First-principles data

Compound & Symmetry & System & Functional & Remark & Result \\
\hline
GeAsSe & - & freestanding sheet, +3% biaxial strain in its plane & DFT (PBEsol) & without LO-TO splitting & top optical phonon 312 cm⁻¹ \\
hexagonal Sn$_6$Mn$_6$Hf & #191 & - & LAK & - & net moment 1.5 μB per atom \\
rhombohedral Zn$_5$S$_4$Se & #160 & - & MACE-MPA-0 (machine-learned potential) & - & shear modulus (Hill average) 30.10 GPa; Young's modulus (Hill average) 78.58 GPa; elastic constant C11 116.4 GPa; elastic constant C12 46.56 GPa; elastic constant C13 37.68 GPa; elastic constant C33 128.5 GPa \\
MoV$_2$O$_8$ & - & freestanding sheet, +0.5% uniaxial strain along a shortest lattice vector & DFT (PBE) & - & calculated smallest direct gap 1.734 eV \\